TM run on Na2Hg2CaBi2 in R-3m, (0001) plane strained biaxially by -1% finished: near-Fermi-level density of states (DOS, window half-width ≈ 0.2 eV) = 0.376 states/eV per atom
LAK run on B2 rhodium aluminide, (001) plane strained biaxially by +1.5% finished: near-Fermi-level density of states (DOS, window half-width ≈ 0.2 eV) = 0.310 states/eV per atom, mean magnitude of the group velocity on the Fermi surface = 5.117 10⁵ m/s, strain energy per atom = 7.031 meV/atom, mean biaxial stress (tension positive) = 5.425 GPa
PBEsol+SOC run on Pt5NiZn4 in P4/mmm finished: near-Fermi-level density of states (DOS, window half-width ≈ 0.2 eV) = 0.563 states/eV per atom, maximum atom-resolved spin moment = 0.609 μ_B, largest magnitude of the atomic orbital moment μL = 0.036 μ_B
SCAN run on Ta2NbRu3 in P4/mmm, at 5 GPa finished: near-Fermi-level density of states (DOS, window half-width ≈ 0.2 eV) = 0.647 states/eV per atom